Fe3GeTe2 (FGT) (No. 194) / DFT-r2SCAN / shear modulus: 17 GPa / elastic modulus: 44 GPa
V2Hf3Ge3 (No. 193) / DFT-r2SCAN / shear modulus: 87 GPa / elastic modulus: 216 GPa
spinel zinc indate / r2SCAN+U / shear modulus: 64 GPa / elastic modulus: 170 GPa
NiY2BaO5 (No. 71) / r2SCAN+U+rVV10 / shear modulus: 79 GPa / elastic modulus: 201 GPa
Zr2NaAsTe2 (No. 166) / DFT (LDA) / shear modulus: 33 GPa / elastic modulus: 85 GPa
Cd3SiO5 (tricadmium silicate) (No. 129) / r2SCAN+rVV10 / shear modulus: 45 GPa / elastic modulus: 123 GPa
PbSr2N2 (No. 135) / DFT-r2SCAN / shear modulus: 41 GPa / elastic modulus: 101 GPa
VCdNaO4 (No. 63) / DFT-r2SCAN / shear modulus: 36 GPa / elastic modulus: 95 GPa
Fe4CoGa2 (R-3m) / DFT-r2SCAN / shear modulus: 65 GPa / elastic modulus: 170 GPa
CrZr16As15 (No. 229) / DFT-r2SCAN / shear modulus: 67 GPa / elastic modulus: 169 GPa
Sc3SbN2 (No. 194) / r2SCAN+rVV10 / shear modulus: 85 GPa / elastic modulus: 212 GPa
MoSn8Pb27Te36 (No. 25) / r2SCAN+rVV10 / shear modulus: 24 GPa / elastic modulus: 60 GPa
BiGd2O2 (No. 139) / r2SCAN+rVV10 / shear modulus: 37 GPa / elastic modulus: 96 GPa
ZrHf3O (No. 8) / DFT-r2SCAN / shear modulus: 64 GPa / elastic modulus: 166 GPa
Nb2BeSi (Amm2) / DFT-r2SCAN / shear modulus: 136 GPa / elastic modulus: 330 GPa
HgCdTe2 (P-4m2) / r2SCAN+rVV10 / shear modulus: 13 GPa / elastic modulus: 37 GPa
AgIn8(PF6)7F6 (P1) / DFT-r2SCAN / shear modulus: 3 GPa / elastic modulus: 9 GPa
Pt2USi (No. 62) / DFT-r2SCAN / shear modulus: 46 GPa / elastic modulus: 126 GPa
CaMg4Cu2 (P42/mnm) / DFT-r2SCAN / shear modulus: 22 GPa / elastic modulus: 58 GPa
MnSI (No. 59) / r2SCAN+rVV10 / shear modulus: 15 GPa / elastic modulus: 38 GPa
SnLa3Si (No. 140) / r2SCAN+rVV10 / shear modulus: 26 GPa / elastic modulus: 66 GPa
NiAs-type niobium monosulfide / r2SCAN+rVV10 / shear modulus: 105 GPa / elastic modulus: 266 GPa
TlMgF3 (thallium magnesium fluoride) (No. 194) / DFT-r2SCAN / shear modulus: 34 GPa / elastic modulus: 87 GPa
BaMn3O6 (C2/m) / DFT-r2SCAN / shear modulus: 74 GPa / elastic modulus: 189 GPa